Simulation summary

1. CdO (Fm-3m), (110) surface plane, 15.2 Å thick layer: DFT-PBE nearest-neighbor distance averaged over all atoms 2.328 angstrom, separation of the film's two opposite outermost atomic planes 13.29 angstrom, shortest interatomic distance 2.269 angstrom
2. Ga2CS (R3m), (11-20) surface, 10.5 Å film: DFT-PBEsol nearest-neighbor distance averaged over all atoms 2.064 angstrom, separation of the film's two opposite outermost atomic planes 9.266 angstrom, shortest interatomic distance 1.913 angstrom
3. NbW (Cmmm), (100) surface plane, 6.4 Å thick layer: DFT-PBEsol nearest-neighbor distance averaged over all atoms 2.644 angstrom, separation of the film's two opposite outermost atomic planes 4.763 angstrom, shortest interatomic distance 2.608 angstrom
4. SiO2 (I-4), (110) surface plane, 6.3 Å thick layer: DFT-PBE nearest-neighbor distance averaged over all atoms 1.598 angstrom, separation of the film's two opposite outermost atomic planes 5.774 angstrom, shortest interatomic distance 1.533 angstrom
5. rock salt NaF (Fm-3m), (001) surface plane, 11.6 Å thick layer: DFT-PBEsol nearest-neighbor distance averaged over all atoms 2.311 angstrom, separation of the film's two opposite outermost atomic planes 9.280 angstrom, shortest interatomic distance 2.303 angstrom
6. Co6Pd (C2/m), (100) surface plane, 3.9 Å thick layer: DFT-PBEsol nearest-neighbor distance averaged over all atoms 2.326 angstrom, separation of the film's two opposite outermost atomic planes 3.064 angstrom, shortest interatomic distance 2.278 angstrom
7. ordered Hf0.5Ti0.5O2 (I-4m2), (100) surface plane, 7.8 Å thick layer: DFT-PBEsol nearest-neighbor distance averaged over all atoms 1.894 angstrom, separation of the film's two opposite outermost atomic planes 6.551 angstrom, shortest interatomic distance 1.754 angstrom
8. MnP-type WP (Pnma), (100) surface, 5.8 Å film: DFT-PBE nearest-neighbor distance averaged over all atoms 2.439 angstrom, separation of the film's two opposite outermost atomic planes 4.643 angstrom, shortest interatomic distance 2.386 angstrom